When TiWCo4 (space group F-43m) is calculated with r²SCAN, the net magnetic moment μ is 1.1 μB/atom. We ran r2SCAN+rVV10 on LiTl3Pa2Te6 (space group C2/m) and found that its net magnetic moment μ is 0.0 μB/atom. When KAgPd₂F₈ (space group P2/m) is calculated with r²SCAN, the net magnetic moment μ is 0.0 μB/atom. We ran r²SCAN on KYb(SO₄)₂ (space group P1̄) and found that its net magnetic moment μ is 0.1 μB/atom. When Li₅Cr₃(PO₄)₄ (space group P1) is calculated with r2SCAN+U, the net magnetic moment μ is 0.1 μB/atom. When Rb₂Gd₄Cu₄S₉ (space group C2/m) is calculated with r²SCAN, the net magnetic moment μ is 0.0 μB/atom. We ran r2SCAN+U on CaCo₂O₄ (space group Cmcm) and found that its net magnetic moment μ is 0.0 μB/atom. When Ni₉Zn₂Ge (space group P4/mmm) is calculated with r²SCAN, the net magnetic moment μ is 0.3 μB/atom. We ran r²SCAN on ZrTiGa (space group P63/mmc) and found that its net magnetic moment μ is 0.0 μB/atom. We ran r²SCAN on CaCr₄C₄ (space group I4/m) and found that its net magnetic moment μ is 0.3 μB/atom. When Ba₂Sr₃Sb₃ (space group P6₃/mcm) is calculated with r2SCAN+rVV10, the net magnetic moment μ is 0.1 μB/atom. We ran r²SCAN on Li₂CuSiO₄ (space group I4̄2m) and found that its net magnetic moment μ is 0.0 μB/atom. When La₂MnIr₃ (space group R3̄m) is calculated with r²SCAN, the net magnetic moment μ is 0.0 μB/atom. We ran r2SCAN+U on ZnFeTi(PO₄)₃ (space group R3c) and found that its net magnetic moment μ is 0.0 μB/atom. We ran r2SCAN+rVV10 on chromium disulfide (CrS₂) (space group P3̄m1) and found that its net magnetic moment μ is 0.7 μB/atom. We ran r2SCAN+rVV10 on K₄Sc₃PaTe₈ (space group R3̄m) and found that its net magnetic moment μ is 0.0 μB/atom. When NaTlNpF6 (space group P-31c) is calculated with r²SCAN, the net magnetic moment μ is 0.0 μB/atom. We ran r²SCAN on RbKAgF₄ (space group Cmcm) and found that its net magnetic moment μ is 0.1 μB/atom. We ran r2SCAN+U on LiLa₂CrO₆ (space group P1̄) and found that its net magnetic moment μ is 0.1 μB/atom. When K2PuSnBr8 (space group P2/m) is calculated with r2SCAN+U, the net magnetic moment μ is 0.0 μB/atom. We ran r2SCAN+rVV10 on NaTlNpCl₅ (space group C2/c) and found that its net magnetic moment μ is 0.5 μB/atom. We ran r²SCAN on NiIrB (space group Fdd2) and found that its net magnetic moment μ is 0.1 μB/atom. We ran r²SCAN on K₂SrPuF₈ (space group I4̄m2) and found that its net magnetic moment μ is 0.3 μB/atom. When Zr₃Mn₈Zn (space group P3m1) is calculated with r²SCAN, the net magnetic moment μ is 0.0 μB/atom.